First-principles data

NH$_{3}$* dissociation to NH$_{2}$* + H* on CH$_{2}$CHCH$_{2}$/Ir(111) with 1.9 CH$_{2}$CHCH$_{2}$ species/nm² (surface cell area 1.03 nm²) was studied in optB88-vdW//rev-vdW-DF2 (remark: not checked against measurements), where its reaction energy with each species adsorbed separately equals 0.26 eV.
Within r2SCAN with HSE06 band edges, the Pt$_\text{Hf}$ defect in ordered Hf$_{0.5}$Zr$_{0.5}$O$_{2}$ (P2$_{1}$, No. 4) (chemically ordered alloy, growth conditions giving the lowest formation energy, Δμ(Pt) = 0 eV, Δμ(Hf) = -9.21 eV with respect to elemental Pt and Hf) (remark: not checked against measurements) is found to have a defect formation enthalpy with the Fermi energy at midgap of 1.46 eV.
The As$_\text{Ge}$–Al$_\text{Ge}$ pair in germanium (lowest-energy configuration for each charge state) was studied in r2SCAN, where its V$_{rel}$ (q = 0) equals 2.9 Å³, its slope of the defect formation energy versus biaxial strain in the (001) plane (tensile positive) for charge state 0 equals -17 meV/%, its lowest slope of formation energy vs. tensile strain among defect orientations, uniaxial stress along [110], charge 0 equals -10 meV/% and its strain derivative of the defect formation energy for uniaxial stress along [110] (tensile strain positive), charge state 0, maximum over defect orientations equals -6 meV/%.
An added O atom (bonded to 2 Si at 1.61 to 1.65 Å with an angle of 137°; 0.8 Å into the Si from the Si/SiO2 interface at the channel's upper face) at interstitial O (charge 0; 0.8 Å into the Si from the Si/SiO2 interface at the channel's upper face) in a stack of HfO$_{2}$-on-SiO$_{2}$ dielectric stack on the (001) surface of silicon was studied in PBEsol ΔSCF on HSE06 geometries (remark: atoms' shifts narrowly missed their lab check; one small model of the interface; includes this model's interface dipole), where its ΔBE of O 1s (reference: mean line inside the a-SiO$_{2}$ on top of the channel, defect absent) equals -1.07 eV, its ΔE$_{IS}$(O 1s) relative to the mean line in defect-free amorphous SiO$_{2}$ on the channel's upper face equals -0.13 eV and its final-state (core-hole screening) term of the O 1s binding-energy shift relative to the average line in the amorphous SiO$_{2}$ on the channel's top face without the defect equals -0.94 eV.
the reaction TiBr4* + Al* → TiBr3* + AlBr* on Al-terminated γ-TiAl(110) precovered with 17.5 Al per nm² (surface cell area 1.37 nm²) was studied in harmonic transition-state theory on r2SCAN+rVV10//rev-vdW-DF2 (remark: the same calculation in rev-vdW-DF2 missed its lab check on clean surfaces' barriers; the energy of spin polarization is rev-vdW-DF2's; the slab's lower magnetic state isn't used; may be too fast, as any rise to the separated fragments isn't counted), where its log10 of the forward rate constant in site⁻¹ s⁻¹ at 200 °C and unit coverages equals 8.0, its log10 of the forward rate constant in site⁻¹ s⁻¹ at 300 °C and unit coverages equals 8.9 and its log10 of the forward rate constant in site⁻¹ s⁻¹ at 400 °C and unit coverages equals 9.5.
the L12 Al3Sc(111) / 4 atomic planes of Mo2N (fcc metal with ordered N in half of its octahedral holes)(001) / L12 Al3Sc(111) junction (listed from the bottom up, matched at 3:5:3 surface cells, strained by up to 2.6%, close-packed rows parallel, the two leads twinned) was studied in PBEsol (remark: the same calculation in r2SCAN missed its lab check; an idealized interface), where its work of adhesion between Mo$_{2}$N and upper Al$_{3}$Sc equals 2.71 J m-2.
Within r2SCAN, an O atom (bonded to 2 In and 2 Zn; 3.38 Å from the defect) at an O vacancy holding two H (charge 0; as two H on metals; the missing O was bonded to 3 In and 1 Zn; nearest metals In at 2.0 Å, Zn at 2.1 Å, In at 2.2 Å, In at 2.3 Å and Zn at 3.6 Å) in amorphous In-Ga-Zn-O (In:Ga:Zn = 2:1:2) (remark: such values missed their lab check; a learned potential made the glass; the sign means little, as η is near 1) is found to have a ¹⁷O quadrupole coupling C_Q (eQV_zz/h) of 2.20 MHz and an asymmetry parameter η of the electric field gradient tensor of 0.96.
zb-GaN:Li,Zr with Li on 8.33% and Zr on 16.7% of cation sites (0 GPa, Ga$_{36}$Zr$_{8}$Li$_{4}$N$_{48}$ quasirandom supercell, single configuration) was studied in HSE06 on r2SCAN+rVV10 geometries (remark: not checked against measurements), where its VBM position with the wurtzite VBM as zero, anion-aligned equals 0.32 eV and its LUMO level relative to the wurtzite phase's LUMO, aligned at the anions equals -0.24 eV.
the gas-phase dissociation IrCp(vtms) → Ir(vtms) + Cp (vtms: vinyltrimethylsilane) was studied in PBE0-D3(BJ)//ωB97X-D3(BJ) (remark: not checked against measurements), where its BDE at 0 K equals 4.28 eV.
Within r2SCAN+rVV10, the band of the antisymmetric Si-N stretch of NH bonded to two Si (one mode per cell) at the reacting site after the step Mo(CO)6 → Mo(CO)5* + CO on (0001) face of beta-Si$_{3}$N$_{4}$ carrying 6.0 NH$_{2}$ sites and 6.0 NH sites per nm² (cell area 1.5 nm²) (remark: the product may have lower forms) is found to have a mean internuclear distance r of the bonds taking part in the stretch of 1.709 Å and a k$_{∥}$ (Cartesian, interatomic, along the bond) of 20.4 eV/Å².
Within PBEsol, perovskite CaTiO3 with 4 Na for Ca and 4 Ta for Ti in 8 formula units (one quasi-random cell, stress-free, space group P1, pseudocubic axes a ≤ b ≤ c) (remark: not checked against measurements; the perovskite cell's tilts and polarity may come from its cation order) is found to have an average inter-octahedral bond angle at the shared anions of 155.2 ° and a maximum deviation of the cell angles from 90° of 1.0 °.
Na solute in tantalum hemicarbide (P$\bar{3}$m1, No. 164) (chemical-potential range limited by precipitation of the pure elements or by vacancies forming spontaneously, without other compounds as competing phases) was studied in PBEsol on r2SCAN geometries (remark: the same calculation in r2SCAN missed its lab check), where its activation energy for Ta-vacancy-mediated diffusion at equilibrium under Ta-rich conditions, referenced to the most stable site equals 8.35 eV and its activation energy for Ta-vacancy-mediated diffusion at equilibrium under C-rich conditions, referenced to the most stable site equals 7.35 eV.